With r2SCAN meta-GGA, we obtain for Sc2MnInC (P4/mmm, no. 123) a ρλ product along the least favorable axis of 28.5 ×10⁻¹⁶ Ω m². With r2SCAN meta-GGA, we obtain for Ni4Ge3As9 (Cm, no. 8) a ρλ product along the least favorable axis of 74.2 ×10⁻¹⁶ Ω m². Calculations on La5Ru2Ag (I4/mcm, no. 140) with r2SCAN meta-GGA yield a ρλ product along the least favorable axis of 25.9 ×10⁻¹⁶ Ω m². Calculations on Ti2NiPd (Pm, no. 6) with r2SCAN meta-GGA yield a ρλ product along the least favorable axis of 17.4 ×10⁻¹⁶ Ω m². Calculations on CaBiRh2O6 (R3, no. 146) with r2SCAN meta-GGA yield a ρλ product along the least favorable axis of 95.1 ×10⁻¹⁶ Ω m² and a degree of transport spin polarisation of -12 %. With r2SCAN meta-GGA, we obtain for ordered Na2ZnGe0.5Si0.5 (Amm2, no. 38) a ρλ product along the least favorable axis of 594 ×10⁻¹⁶ Ω m². Calculations on CaMn4O8 (R-3m, no. 166) with r²SCAN+U yield a ρλ product along the least favorable axis of 266 ×10⁻¹⁶ Ω m² and a degree of transport spin polarisation of -28 %. Calculations on Ba2Rh2In3 (C2/m, no. 12) with r2SCAN meta-GGA yield a ρλ product along the least favorable axis of 41.5 ×10⁻¹⁶ Ω m². With r2SCAN meta-GGA, we obtain for Mg8Au2Ga (Immm, no. 71) a ρλ product along the least favorable axis of 17.5 ×10⁻¹⁶ Ω m². With r²SCAN+rVV10, we obtain for RuAgSb6 (C2/m) a ρλ product along the least favorable axis of 53.1 ×10⁻¹⁶ Ω m². Calculations on HfOsSi (Ima2, no. 46) with r2SCAN meta-GGA yield a ρλ product along the least favorable axis of 70.8 ×10⁻¹⁶ Ω m². Calculations on Sr3ScSn2O9 (P-3m1, no. 164) with r2SCAN meta-GGA yield a ρλ product along the least favorable axis of 49.3 ×10⁻¹⁶ Ω m² and a degree of transport spin polarisation of -97 %. Calculations on Cr2PdC (R3m, no. 160) with r2SCAN meta-GGA yield a ρλ product along the least favorable axis of 17.9 ×10⁻¹⁶ Ω m² and a degree of transport spin polarisation of 1 %. Calculations on Ni2RhS4 (P-1, no. 2) with r2SCAN meta-GGA yield a ρλ product along the least favorable axis of 91.7 ×10⁻¹⁶ Ω m². Calculations on Ba5La3Te8 (R-3m, no. 166) with r²SCAN+rVV10 yield a ρλ product along the least favorable axis of 31.0 ×10⁻¹⁶ Ω m². With r2SCAN meta-GGA, we obtain for Nb2PdPt6 (C2/m) a ρλ product along the least favorable axis of 22.9 ×10⁻¹⁶ Ω m². With r2SCAN meta-GGA, we obtain for LiZn5F12 (Cmmm, no. 65) a ρλ product along the least favorable axis of 392 ×10⁻¹⁶ Ω m² and a degree of transport spin polarisation of -100 %. Calculations on Ba4SrIn2 (R-3m, no. 166) with r2SCAN meta-GGA yield a ρλ product along the least favorable axis of 49.1 ×10⁻¹⁶ Ω m² and a degree of transport spin polarisation of 32 %. With r2SCAN meta-GGA, we obtain for CaCoAgGe (P4/nmm, no. 129) a ρλ product along the least favorable axis of 21.4 ×10⁻¹⁶ Ω m². With r2SCAN meta-GGA, we obtain for HfTi2Rh3 (P4/mmm, no. 123) a ρλ product along the least favorable axis of 24.3 ×10⁻¹⁶ Ω m². Calculations on Ni8Sn (I4/mmm) with r2SCAN meta-GGA yield a ρλ product along the least favorable axis of 8.36 ×10⁻¹⁶ Ω m² and a degree of transport spin polarisation of 47 %. With r²SCAN+rVV10, we obtain for BaPdSb (P-6m2) a ρλ product along the least favorable axis of 76.0 ×10⁻¹⁶ Ω m². Calculations on FeNiPt (Amm2, no. 38) with r2SCAN meta-GGA yield a ρλ product along the least favorable axis of 12.9 ×10⁻¹⁶ Ω m² and a degree of transport spin polarisation of 66 %. With r2SCAN meta-GGA, we obtain for Gd2YMg3AgAu2 (Amm2, no. 38) a ρλ product along the least favorable axis of 31.7 ×10⁻¹⁶ Ω m². With r2SCAN meta-GGA, we obtain for Zr8Al (I4/mmm, no. 139) a ρλ product along the least favorable axis of 16.9 ×10⁻¹⁶ Ω m². With r2SCAN meta-GGA, we obtain for Hf3CN2 (P-3m1, no. 164) a ρλ product along the least favorable axis of 9.30 ×10⁻¹⁶ Ω m². With r2SCAN meta-GGA, we obtain for LaAu4Ge (Cmcm, no. 63) a ρλ product along the least favorable axis of 37.0 ×10⁻¹⁶ Ω m². Calculations on Zr4CuZn (P4/mmm) with r2SCAN meta-GGA yield a ρλ product along the least favorable axis of 22.9 ×10⁻¹⁶ Ω m². Calculations on DyHg2 (P6/mmm) with r2SCAN meta-GGA yield a ρλ product along the least favorable axis of 17.1 ×10⁻¹⁶ Ω m² and a degree of transport spin polarisation of 10 %. With r2SCAN meta-GGA, we obtain for La2SiN3 (Cmce, no. 64) a ρλ product along the least favorable axis of 29.0 ×10⁻¹⁶ Ω m². With r2SCAN meta-GGA, we obtain for ZrTi3Rh2 (P4mm) a ρλ product along the least favorable axis of 26.5 ×10⁻¹⁶ Ω m². With r2SCAN meta-GGA, we obtain for YWMnSi2 (I-4m2, no. 119) a ρλ product along the least favorable axis of 27.6 ×10⁻¹⁶ Ω m² and a degree of transport spin polarisation of -35 %.